At the PBEsol level, Cu3Si (copper silicide) [#221] shows a volume of 11.5 Å³ per atom.

According to PBEsol, In2Ga3P2As3 [#44] (-2% equibiaxial strain in (001)) has an energy relative to the unstrained cell of 6.333 meV/atom and a mean in-plane stress, positive in tension of -2.196 GPa.

According to mBEEF, Ta2InC [R3m] (remark: doubtful: it includes the strain energy of another functional's geometry) has a formation energy of -0.40 eV per atom.

At the r2SCAN level, Ga7NAs6 [#160] (keeping the Ga7NP6 lattice) shows a mean distance to the nearest neighbour of 2.268 Å and a mean distance from the As site to its 4 nearest neighbours of 2.341 Å.

According to PBEsol, D022 NbAl3 [I4/mmm] (-0.5% uniaxial strain along [100]) (remark: without LO-TO splitting) has a highest zone-center phonon frequency of 362 cm⁻¹.

At the r2SCAN level, SnSi4C [#44] (under 8 GPa pressure) shows a density of states within about 0.2 eV of the Fermi level of 0.213 states/eV per atom.

According to r2SCAN, Pb2SnSTe2 [Imm2] has a volume of 31.5 Å³ per atom.

At the HSE06 level, the Ni-Au-Cu compound NiAu2Cu [#47] shows a density of states within about 0.2 eV of the Fermi level of 0.336 states/eV per atom, a mean Fermi velocity of 8.748 10⁵ m/s, a shear modulus (Hill average) of 44.38 GPa, a Young's modulus (Hill average) of 121.5 GPa, a Poisson's ratio (Hill average) of 0.369 and a longitudinal speed of sound in a polycrystal of 3.779 km/s.